Calculated properties

Pd-Ag-Zn compound Pd8AgZn2 (Immm), (001) face, d_slab = 11.9 Å
functional: optB88-vdW
remark: doubtful: it includes the strain energy of another functional's geometry
surface energy: 1.6 J m-2

Pb4SnS5 (lead tin sulfide) (I4/m), (110) face, d_slab = 19.7 Å
functional: DFT (PBEsol)
surface energy: 0.3 J m-2